Calculated properties

According to DFT-PBEsol, the (101) surface of Ti5Mn4Fe in P4/mmm (11.5 Å film) has a density of states within about 0.2 eV of the Fermi level of 0.955 states/eV per atom, a spin polarisation near the Fermi level of -18.39 % and a largest spin moment on one atom of 3.354 μB.
According to DFT (LDA), CuAg$_{3}$Co$_{3}$ in R3m has a density of states within about 0.2 eV of the Fermi level of 0.756 states/eV per atom, a spin polarisation near the Fermi level of -59.23 % and a largest spin moment on one atom of 1.637 μB.